Calculated properties

When the (20-5) surface plane of Ca2Fe7O11 (space group C2/m, No. 12) is calculated with r²SCAN+U+rVV10, the specific surface energy is 1.4 J m⁻².
We ran r²SCAN on the (011) surface plane of HfTi2AlN (space group Cmcm, No. 63) and found that its specific surface energy is 2.2 J m⁻².
When the (100) surface plane of Sr16Ni15IrO48 (space group P-1, No. 2) is calculated with r²SCAN+U, the specific surface energy is 1.8 J m⁻².
We ran r²SCAN on the (010) surface of LiMgAg3 (space group P21/m) and found that its specific surface energy is 0.8 J m⁻².